Computed values

At the HSE level, YBi$_3$S$_6$ [R-3] shows a μ$_n$ along the channel of 7.2 cm² V⁻¹ s⁻¹ and an electron–polar-phonon scattering rate in the channel of 159.9 per ps.
At the HSE level, Ho2GeBr2 [R-3m] shows a μ$_n$ along the channel of 130 cm² V⁻¹ s⁻¹ and an electron–polar-phonon scattering rate in the channel of 61.5 per ps.
According to HSE, ScSb$_3$S$_6$ [R-3] has a μ$_n$ along the channel of 5.9 cm² V⁻¹ s⁻¹ and an electron–polar-phonon scattering rate in the channel of 166.6 per ps.